r2SCAN+rVV10 predicts that the etch step (*Si)(*SiH)2SiH + HF(g) + NH3(g) → (*Si)(*SiH)2SiF + H2(g) + NH3(g) (HF replacing H, with NH3 as the proton's relay) on (110) surface of silicon with every outermost atom terminated by a single hydrogen atom (1.25 nm² cell) (remark: so low a frequency is only rough) has a lower bound for the imaginary wavenumber at the transition state of 75 cm^-1.

r2SCAN+rVV10 predicts that the etch step (*O)3SiCl + HCl(g) → (*O)2SiCl2 + *OH (HCl breaking the Si-O back bond) on SiO₂(101) surface in the α-cristobalite phase with a silanol number of 4.9 OH/nm² (single silanols) (1.63 nm² cell) (remark: so low a frequency is only rough) has a lower bound for the imaginary wavenumber at the transition state of 57 cm^-1.